DFT results

r2SCAN with a full core hole run on low-density non-crystalline InGaZnO4 (mass density 5.53 g/cm³), O atom (neighbours Ga at 1.84 Å (which has 4 O), Ga at 1.86 Å (4 O), Zn at 2.22 Å (5 O)), defect-free, quenched sample 1, 1 eV broadening, energy scale calibrated to ZnO's measured peak (remark: not checked against measurements; a learned potential made the glass) finished: O K-edge σ_abs at peak 1 of 3 = 1.28 Mb, O K-edge XANES peak height (absolute cross section, 2nd of 3 peaks) = 0.60 Mb, O K-edge XANES peak cross-section (peak 3 of 3) = 0.36 Mb
RPBE ΔSCF on r2SCAN+rVV10 geometries run on uncovered (111) face of iridium, surface Ir atom (bonded to 9 Ir, and to I of the adsorbate; 0.1 Å above the adsorbate-free surface's top heavy atom; one of 2 alike) beside intact adsorbed SiH2I2, coverage 0.98 per nm² (remark: its lab check passed, but had no case like this; at best metastable, as a reacted form is lower) finished: Fermi-referenced Ir 4f7/2 XPS binding energy calibrated to a single measured peak = 60.50 eV, Ir 4f7/2 CLS relative to the substrate component = -0.30 eV
transition-state theory on rev-vdW-DF2//r2SCAN+rVV10 run on bare Mo(110), tetrakis(dimethylamido)molybdenum adsorbed on a full inhibitor layer of acetylacetone (enol) (bound by Hacac → C5H7O2* + ½ H2; 3.3 per nm²), less one molecule per cell,, 1.54 nm² cell (remark: not checked against measurements; with estimated vibrations) finished: activation energy for molecular desorption from the Arrhenius equation at 250 °C = 0.72 eV, decadic logarithm of the molecular desorption rate constant in s⁻¹ at 150 °C = 10.1, decadic logarithm of the molecular desorption rate constant in s⁻¹ at 250 °C = 11.8, decadic logarithm of the molecular desorption rate constant in s⁻¹ at 350 °C = 12.8
PBEsol + Landauer transport run on C at the (11-22)[1-100] symmetric tilt grain boundary in hcp Ru, interstitial, 4.23 solute atoms per nm² (remark: the same calculation in r2SCAN missed its lab check on pure metals' clean boundaries; may not be converged) finished: impurity-induced excess boundary resistance (resistance × area) = 0.021 fΩ m², resistance-area product = 0.414 fΩ m², R̄ = 40.9 %, areal Landauer conductance = 0.9863 ×10¹⁵ S/m²
vdW-DF2 run on HfI4 adsorbed on TiN(111), with a full layer of NH in the places of the next N, coverage 1.08 per nm², intact (remark: not checked against measurements; an idealized termination) finished: ΔE_ads (negative means binding) = -0.58 eV
r2SCAN-D4//ωB97X-D3(BJ) run on gas-phase dissociative ionization e⁻ + MgCl(NHtBu) → Mg(NHtBu) + Cl⁺ + 2 e⁻ (remark: not checked against measurements) finished: reaction threshold energy from thermochemistry at 0 K = 17.85 eV
HSE06 on r2SCAN geometries run on amorphous In-Ga oxide (In:Ga = 3:1), O atom (bonded to 3 In and 1 Ga; to 2 In and 1 Ga without the defect; 3.59 Å from the defect) at interstitial H (charge +1; as a hydroxyl; nearest metals Ga at 2.3 Å, In at 2.6 Å, In at 2.8 Å, In at 3.0 Å and In at 3.0 Å) (remark: such values missed their lab check; a learned potential made the glass; the sign means little, as η is near 1) finished: nuclear quadrupole coupling constant C_Q of ¹⁷O = 2.66 MHz
DFT (PBEsol) run on perovskite-phase SrTiO3, (110) film at -0.5% biaxial strain, space group P1, pseudocubic axes a ≤ b, single domain at 0 K and fixed strain (remark: the same calculation in r2SCAN+rVV10 missed its lab check; functionals disagree on whether it's polar; seems to include a switch that may be irreversible; the cell is polar, so this may be a frozen ferroelectric's response; its symmetry isn't settled; r2SCAN+rVV10 missed a lab check of how strain shifts anatase's soft mode; omits the quantum motion that keeps real SrTiO3 non-polar) finished: induced OOP polarization at 1 MV/cm (dielectrically softer sense) = 29.99 μC/cm², volumetric energy storage density (ESD) at 1 MV/cm across the film thickness in the softer bias polarity = 8.32 J/cm³